First-principles data

With LAK on r2SCAN geometries, we obtain for an H atom (neighbours Zn at 1.68 Å (which has 3 O), Zn at 1.74 Å (4 O); nearest O at 2.38 and 2.44 Å) with the most spin in its sphere at an O vacancy holding two H (charge +1; as two H on metals; the missing O was bonded to 2 In and 2 Zn; nearest metals In at 2.0 Å, In at 2.2 Å, Zn at 2.2 Å, Zn at 2.3 Å and Ga at 3.4 Å) in reduced-density amorphous InGaZnO₄ (ρ = 5.24 g cm⁻³) (remark: a learned potential made the glass; this form is never the stable one in HSE06) a s-channel spin population in the atom's projector augmented-wave sphere of 0.157 electrons.